Calculated properties

[PET-OMAD-S (machine-learned potential)] LiCo6P4 [P-6m2]: volume = 10.8 Å³/atom
[r2SCAN+D3(BJ)-ATM] HfZrVN3 [P3m1, trigonal] (remark: doubtful): volume = 10.7 Å³/atom
[PBEsol] Pb2SnTiO6 [P4mm], -1% uniaxial strain along [100]: volume = 13.1 Å³/atom
[PW91] TiSiO4 [Cmmm, orthorhombic]: volume = 9.3 Å³/atom
[vdW-DF] Ti2W2CoCu3 [I4mm]: volume = 14.5 Å³/atom
[PET-OMat-S (machine-learned potential)] Pb6SeS2Te3 [P31m, trigonal]: volume = 40.0 Å³/atom
[PET-OMat-S (machine-learned potential)] Ti3Te4 [C2/m, monoclinic]: volume = 24.4 Å³/atom
[MACE-MPA-0 (machine-learned potential)] HfMoN2 [P-6m2]: volume = 12.4 Å³/atom
[LDA] HfSSe [P3m1, trigonal]: volume = 22.0 Å³/atom
[PBE+D3(BJ)] WTiS3Te [P3m1]: volume = 19.2 Å³/atom
[PBE] SbNb2AsO10 [Pm, monoclinic]: volume = 13.5 Å³/atom
[r²SCAN] SrPd2AsSb [I4mm]: volume = 21.8 Å³/atom